DFT results

barium indium oxide (Ba₇In₃O₂) in Cmmm | r²SCAN | ratio of the second-largest to the largest principal plasma energy 1 | total solar absorptance of a smooth, flat surface 52 % | visible light transmission (VLT) at 10 nm film thickness 35 % | quasi-static Q_LSPR (−ε_1/ε_2) at 633 nm 0.04 | optical reflectivity at a wavelength of 633 nm 49 % | polarised reflectance contrast ΔR at 633 nm 4 points
La-Ir compound La₇Ir₅ in C2/m | r²SCAN | ratio of the second-largest to the largest principal plasma energy 0.85 | total solar absorptance of a smooth, flat surface 48 % | visible light transmission (VLT) at 10 nm film thickness 22 % | quasi-static Q_LSPR (−ε_1/ε_2) at 633 nm 0.00 | optical reflectivity at a wavelength of 633 nm 48 % | polarised reflectance contrast ΔR at 633 nm 12 points
Zr3TaN2 in R-3m | r²SCAN | ratio of the second-largest to the largest principal plasma energy 0.90 | total solar absorptance of a smooth, flat surface 40 % | visible light transmission (VLT) at 10 nm film thickness 28 % | quasi-static Q_LSPR (−ε_1/ε_2) at 633 nm 0.12 | optical reflectivity at a wavelength of 633 nm 54 % | polarised reflectance contrast ΔR at 633 nm 10 points
magnesium palladium telluride (Mg₂Pd₅Te) in Pbam | r²SCAN | ratio of the second-largest to the largest principal plasma energy 1 | total solar absorptance of a smooth, flat surface 39 % | visible light transmission (VLT) at 10 nm film thickness 25 % | quasi-static Q_LSPR (−ε_1/ε_2) at 633 nm 0.26 | optical reflectivity at a wavelength of 633 nm 60 % | polarised reflectance contrast ΔR at 633 nm 8 points
Sc₅SbSe₄ in R-3m | r²SCAN+rVV10 | ratio of the second-largest to the largest principal plasma energy 1 | total solar absorptance of a smooth, flat surface 48 % | visible light transmission (VLT) at 200 nm film thickness 0.00 % | quasi-static Q_LSPR (−ε_1/ε_2) at 555 nm 0.00 | optical reflectivity at a wavelength of 555 nm 27 % | polarised reflectance contrast ΔR at 555 nm 0 points
CaRh3Ge7 in R-3c | r²SCAN | ratio of the second-largest to the largest principal plasma energy 1 | total solar absorptance of a smooth, flat surface 46 % | visible light transmission (VLT) at 10 nm film thickness 20 % | quasi-static Q_LSPR (−ε_1/ε_2) at 633 nm 0.00 | optical reflectivity at a wavelength of 633 nm 52 % | polarised reflectance contrast ΔR at 633 nm 1 points
lanthanum indium germanide (La₂InGe₂) in P4/mbm | r²SCAN | ratio of the second-largest to the largest principal plasma energy 0.70 | total solar absorptance of a smooth, flat surface 45 % | visible light transmission (VLT) at 200 nm film thickness 0.00 % | quasi-static Q_LSPR (−ε_1/ε_2) at 555 nm 0.03 | optical reflectivity at a wavelength of 555 nm 55 % | polarised reflectance contrast ΔR at 555 nm 11 points
calcium lanthanum germanide (CaLaGe₃) in Fmmm | r²SCAN | ratio of the second-largest to the largest principal plasma energy 0.87 | total solar absorptance of a smooth, flat surface 55 % | visible light transmission (VLT) at 200 nm film thickness 0.00 % | quasi-static Q_LSPR (−ε_1/ε_2) at 555 nm 0.00 | optical reflectivity at a wavelength of 555 nm 44 % | polarised reflectance contrast ΔR at 555 nm 13 points
Pd-Au-Hg compound Pd₂AuHg in Fm-3m | r²SCAN | ratio of the second-largest to the largest principal plasma energy 1 | total solar absorptance of a smooth, flat surface 37 % | visible light transmission (VLT) at 10 nm film thickness 29 % | quasi-static Q_LSPR (−ε_1/ε_2) at 633 nm 0.43 | optical reflectivity at a wavelength of 633 nm 60 % | polarised reflectance contrast ΔR at 633 nm 0 points
yttrium palladium antimonide (Y₂PdSb₂) in P-4m2 | r²SCAN+rVV10 | ratio of the second-largest to the largest principal plasma energy 0.92 | total solar absorptance of a smooth, flat surface 61 % | visible light transmission (VLT) at 200 nm film thickness 0.00 % | quasi-static Q_LSPR (−ε_1/ε_2) at 555 nm 0.00 | optical reflectivity at a wavelength of 555 nm 39 % | polarised reflectance contrast ΔR at 555 nm 0 points
Ho-Pd-Ga compound Ho₃Pd₂Ga₉ in Immm | r²SCAN | ratio of the second-largest to the largest principal plasma energy 0.87 | total solar absorptance of a smooth, flat surface 40 % | visible light transmission (VLT) at 10 nm film thickness 14 % | quasi-static Q_LSPR (−ε_1/ε_2) at 633 nm 0.00 | optical reflectivity at a wavelength of 633 nm 63 % | polarised reflectance contrast ΔR at 633 nm 8 points
Y2CoSi2 in C2/m | r²SCAN | ratio of the second-largest to the largest principal plasma energy 0.99 | total solar absorptance of a smooth, flat surface 52 % | quasi-static Q_LSPR (−ε_1/ε_2) at 1064 nm 0.00 | optical reflectivity at a wavelength of 1064 nm 53 % | polarised reflectance contrast ΔR at 1064 nm 13 points
Ba-Zn-Bi compound BaZnBi₂ in I4/mmm | r²SCAN+rVV10 | ratio of the second-largest to the largest principal plasma energy 1 | total solar absorptance of a smooth, flat surface 51 % | visible light transmission (VLT) at 10 nm film thickness 33.8 %
scandium cobalt carbide (ScCo₃C) in Pm-3m | r²SCAN | ratio of the second-largest to the largest principal plasma energy 1 | total solar absorptance of a smooth, flat surface 53 % | visible light transmission (VLT) at 200 nm film thickness 0.00 % | quasi-static Q_LSPR (−ε_1/ε_2) at 555 nm 0.00 | optical reflectivity at a wavelength of 555 nm 49 % | polarised reflectance contrast ΔR at 555 nm 0 points
Ta3Nb2 in I4/mmm | r²SCAN | ratio of the second-largest to the largest principal plasma energy 1 | total solar absorptance of a smooth, flat surface 32 % | visible light transmission (VLT) at 200 nm film thickness 0.00 % | quasi-static Q_LSPR (−ε_1/ε_2) at 555 nm 0.00 | optical reflectivity at a wavelength of 555 nm 42 % | polarised reflectance contrast ΔR at 555 nm 0 points
Ba-Cu-Ga compound Ba₂CuGa in R3m | r²SCAN | ratio of the second-largest to the largest principal plasma energy 1 | total solar absorptance of a smooth, flat surface 39 % | visible light transmission (VLT) at 10 nm film thickness 52 % | quasi-static Q_LSPR (−ε_1/ε_2) at 633 nm 1.20 | optical reflectivity at a wavelength of 633 nm 66 % | polarised reflectance contrast ΔR at 633 nm 32 points
lacunar spinel GaNb₄S₈ | r²SCAN | ratio of the second-largest to the largest principal plasma energy 1 | total solar absorptance of a smooth, flat surface 69 % | visible light transmission (VLT) at 10 nm film thickness 44 % | quasi-static Q_LSPR (−ε_1/ε_2) at 633 nm 0.00 | optical reflectivity at a wavelength of 633 nm 33 % | polarised reflectance contrast ΔR at 633 nm 0 points
BaNi2Cu3 in P6/mmm | r²SCAN | ratio of the second-largest to the largest principal plasma energy 0.93 | total solar absorptance of a smooth, flat surface 41 % | visible light transmission (VLT) at 200 nm film thickness 0.00 % | quasi-static Q_LSPR (−ε_1/ε_2) at 555 nm 0.04 | optical reflectivity at a wavelength of 555 nm 52 % | polarised reflectance contrast ΔR at 555 nm 3 points
Mn-Fe-Al compound Mn₂Fe₃Al₄ in P-3m1 | r²SCAN | ratio of the second-largest to the largest principal plasma energy 0.99 | total solar absorptance of a smooth, flat surface 42 % | visible light transmission (VLT) at 200 nm film thickness 0.00 % | quasi-static Q_LSPR (−ε_1/ε_2) at 555 nm 0.00 | optical reflectivity at a wavelength of 555 nm 42 % | polarised reflectance contrast ΔR at 555 nm 5 points
gallium bismuth antimonide (Ga₄BiSb₃) in P-43m, wavelength: 270, thickness: 10 | r²SCAN+rVV10 (remark: only rough, in a semimetal) | ratio of the second-largest to the largest principal plasma energy 1
calcium germanide (Ca₅Ge₃) in I4/mcm, wavelength: 225, thickness: 10 | r²SCAN (remark: only rough, in a semimetal) | ratio of the second-largest to the largest principal plasma energy 1
Sr3Rh2O7 in I4/mmm | r²SCAN | ratio of the second-largest to the largest principal plasma energy 1 | total solar absorptance of a smooth, flat surface 68 % | visible light transmission (VLT) at 10 nm film thickness 60 % | quasi-static Q_LSPR (−ε_1/ε_2) at 633 nm 0.00 | optical reflectivity at a wavelength of 633 nm 25 % | polarised reflectance contrast ΔR at 633 nm 4 points
CaF2-type cobalt disilicide | r²SCAN | ratio of the second-largest to the largest principal plasma energy 1 | total solar absorptance of a smooth, flat surface 42 % | visible light transmission (VLT) at 200 nm film thickness 1 % | quasi-static Q_LSPR (−ε_1/ε_2) at 555 nm 0.00 | optical reflectivity at a wavelength of 555 nm 25 % | polarised reflectance contrast ΔR at 555 nm 0 points
Sr2Au3Bi in P21/m | r²SCAN | ratio of the second-largest to the largest principal plasma energy 0.94 | total solar absorptance of a smooth, flat surface 50 % | visible light transmission (VLT) at 10 nm film thickness 29 % | quasi-static Q_LSPR (−ε_1/ε_2) at 633 nm 0.00 | optical reflectivity at a wavelength of 633 nm 48 % | polarised reflectance contrast ΔR at 633 nm 16 points
La-Zn-Bi compound La₄Zn₃Bi₈ in I-42m | r²SCAN | ratio of the second-largest to the largest principal plasma energy 1 | total solar absorptance of a smooth, flat surface 46 % | visible light transmission (VLT) at 10 nm film thickness 21 % | quasi-static Q_LSPR (−ε_1/ε_2) at 633 nm 0.00 | optical reflectivity at a wavelength of 633 nm 51 % | polarised reflectance contrast ΔR at 633 nm 3 points
zirconium carbide (Zr₆C₅) in C2/m | r²SCAN | ratio of the second-largest to the largest principal plasma energy 0.91 | total solar absorptance of a smooth, flat surface 54 % | visible light transmission (VLT) at 10 nm film thickness 29 % | quasi-static Q_LSPR (−ε_1/ε_2) at 633 nm 0.00 | optical reflectivity at a wavelength of 633 nm 43 % | polarised reflectance contrast ΔR at 633 nm 3 points
Ta-Pd compound TaPd₅ in Cmmm | r²SCAN | ratio of the second-largest to the largest principal plasma energy 0.99 | total solar absorptance of a smooth, flat surface 40 % | visible light transmission (VLT) at 10 nm film thickness 13 % | quasi-static Q_LSPR (−ε_1/ε_2) at 633 nm 0.00 | optical reflectivity at a wavelength of 633 nm 62 % | polarised reflectance contrast ΔR at 633 nm 1 points
Th₂SI₂ in R-3m | r²SCAN | ratio of the second-largest to the largest principal plasma energy 1 | total solar absorptance of a smooth, flat surface 54 % | visible light transmission (VLT) at 10 nm film thickness 53 % | quasi-static Q_LSPR (−ε_1/ε_2) at 633 nm 0.00 | optical reflectivity at a wavelength of 633 nm 40 % | polarised reflectance contrast ΔR at 633 nm 6 points
vanadium telluride (V₃Te) in Pm-3n | r²SCAN | ratio of the second-largest to the largest principal plasma energy 1 | total solar absorptance of a smooth, flat surface 37 % | visible light transmission (VLT) at 10 nm film thickness 12 % | quasi-static Q_LSPR (−ε_1/ε_2) at 633 nm 0.058 | optical reflectivity at a wavelength of 633 nm 66 % | polarised reflectance contrast ΔR at 633 nm 0 points
nickel aluminum silicide (Ni₈AlSi₂) in R-3c | r²SCAN | ratio of the second-largest to the largest principal plasma energy 1 | total solar absorptance of a smooth, flat surface 38 % | visible light transmission (VLT) at 200 nm film thickness 0.00 % | quasi-static Q_LSPR (−ε_1/ε_2) at 555 nm 0.42 | optical reflectivity at a wavelength of 555 nm 57 % | polarised reflectance contrast ΔR at 555 nm 1 points
Hf3Zn3N in Fd-3m | r²SCAN | ratio of the second-largest to the largest principal plasma energy 1 | total solar absorptance of a smooth, flat surface 47 % | visible light transmission (VLT) at 10 nm film thickness 27 % | quasi-static Q_LSPR (−ε_1/ε_2) at 633 nm 0.00 | optical reflectivity at a wavelength of 633 nm 53 % | polarised reflectance contrast ΔR at 633 nm 0 points
Ca-Ni compound CaNi₃ in R-3m | r²SCAN | ratio of the second-largest to the largest principal plasma energy 1 | total solar absorptance of a smooth, flat surface 38 % | visible light transmission (VLT) at 10 nm film thickness 26 % | quasi-static Q_LSPR (−ε_1/ε_2) at 633 nm 0.32 | optical reflectivity at a wavelength of 633 nm 60 % | polarised reflectance contrast ΔR at 633 nm 6 points